Crystal & Space group & Case & Method & Remark & Integrated spin magnetization in the atom's Voronoi volume [electrons] & Integrated s spin density inside the atomic PAW sphere [electrons] & net p-electron spin within the atom's projector augmented-wave sphere [electrons] & d-projected spin magnetization within the atom's PAW sphere [electrons] \\
\hline
monoclinic HfO2 & P21/c & Sn on Hf's site next to interstitial O, charge -1, spin 1/2, about C1 symmetry, nucleus: Hf with 8 O at 2.06 to 2.32 Å, 2.1 Å from the atom with the most spin & HSE06 & this charge is never the stable one & -0.016 & -0.001 & -0.001 & -0.016 \\